DFT results

alpha-MgCl2 (space group R-3m, rhombohedral)
functional: MACE-MPA-0+D3(BJ) (machine-learned potential)
remark: without LO-TO splitting
top zone-centre optical mode: 325 1/cm

trigonal InBNP (space group P3m1, trigonal), under biaxial strain of -2.4% in the (0001) plane, other dimensions fixed
functional: PBEsol
remark: without LO-TO splitting
top zone-centre optical mode: 959 1/cm

B2 CoFe (space group Pm-3m), at 12 GPa
functional: PBEsol
remark: without LO-TO splitting
top zone-centre optical mode: 278 1/cm

rhombohedral CdZnTe2 (space group R3m, rhombohedral)
functional: vdW-DF-C09
remark: without LO-TO splitting
top zone-centre optical mode: 178 1/cm